* LaNdRhIrO6 in No. 146, (10-14) surface: DFT-r2SCAN (remark: may be polar) surface energy 1.46 J/m2
* Mn2TiO6 in No. 136: DFT-r2SCAN magnetic moment 0.00 μB/atom
* Ta2Se in No. 123: r²SCAN, intrinsic part, bands filled at 300 K spin Hall conductivity in r2SCAN -482 ħ/e S/cm, spin Hall conductivity in r2SCAN with the spin along its own flow 713 ħ/e S/cm
* Lu2ZnS4 in P-3m1: r²SCAN+rVV10 bulk modulus 77 GPa